Calculated properties

With TASK, we obtain for C on O's site near the interface of amorphous Al2O3 on bixbyite In2O3(001) (6.2 Å into the bixbyite In2O3 from interface 1) (remark: one site in one model; a nearby site is lower; a lower state of another sort isn't counted; includes a wider rearrangement of the stack; an unsure charge correction; its depth differs with its charge; the same calculation in HSE06 missed its lab check) a transition level above valence band of bixbyite In2O3 (+6/+4) of 1.76 eV.